Crystal, System, Method, Remark, E_des of the etch product [eV]
"fluorinated (0001)-oriented alpha-phase Al₂O₃, fluorine areal density 10.2×10¹⁴ cm⁻²", "reaction AlCl* + 2 F* → Al vacancy + AlF2Cl(g) at a top Al atom (originally bonded to 3 F and 3 O), rebuilt surface geometry, in-plane cell area 1.37 nm²", RPBE//r2SCAN+rVV10, "not checked against measurements; the surface has many rebuilt forms, and lower ones may exist", 2.89
MnCl₂ (101̄4), "reaction Mn(PEt3)2* + 2 Cl* → Mn vacancy + MnCl2(PEt3)2(g) at a top Mn atom (originally bonded to 5 Cl), surface unit cell of 1.58 nm²", HSE06-D3(BJ)//r2SCAN+rVV10, not checked against measurements; a state may be metastable, 2.58
HfF₄ (100), "reaction Hf(OiPr)4* → Hf vacancy + Hf(OiPr)4(g) at a top Hf atom (originally bonded to 6 F), surface unit cell of 1.52 nm²", r2SCAN+rVV10, not checked against measurements; a state may be metastable, 4.34
"fluorinated monoclinic HfO2(-111), with 18.3 F per nm²", "reaction Hf(CO)* + 4 F* → Hf vacancy + HfF4(CO)(g) at a top Hf atom (originally bonded to 6 F; already out on the surface, 6.3 Å from its lattice site), in a rebuilt form of the surface, 1.31 nm² cell", HSE06-D3(BJ)//r2SCAN+rVV10, "not checked against measurements; a state may be metastable; the surface has many rebuilt forms, and lower ones may exist; the surface is metastable, as it has a lower form", 2.64
α-AlF₃(011̄2) at its sixfold-coordinated site, "reaction Al(NH2)* + 2 F* → Al vacancy + AlF2(NH2)(g) at a top Al atom (originally bonded to 6 F), surface unit cell of 1.92 nm²", HSE06-D3(BJ)//r2SCAN+rVV10, not checked against measurements, 5.72